LiYSe2 (I41/amd, #141) by HSE06 => theoretical smallest valence-to-conduction band gap at the same k-point 2.428 eV
Sc2InAlN4 (P3m1, #156), at the lattice parameters of Sc2GaAlN4 by r²SCAN => theoretical energy gap 2.4 eV